Simulation summary

Q: What does DFT-r2SCAN give for W_{Si} in Si (silicon) (q = -1, 1 unpaired spin)?
A: The W–Si interatomic distance (4 closest Si neighbours) is 2.41 Å.